We ran DFT-r2SCAN on SrHg3 (space group P63/mmc) and found that its total magnetic moment per atom is 0.00 μB per atom.